First-principles data

formula; symmetry; theory; remark; result
triclinic Be2Zn3CdSe3STe2; P1; r2SCAN meta-GGA; doubtful; harmonic mean of the directional hole effective masses 0.328 m_0
tetragonal K2AlTlTe4; I-42m; DFT-LDA; -; "harmonic mean of the directional hole effective masses 0.593 m_0; Hill shear modulus 13.78 GPa; Hill Young's modulus EH 34.70 GPa; maximum zone-centre phonon frequency ω_max of the modelled cell 290.3 cm-1; excess enthalpy over a mechanical mixture of I4/mcm KTlTe2 and I4/mcm KAlTe2 7.066 meV/atom; Poisson's ratio (Voigt–Reuss–Hill average) 0.259"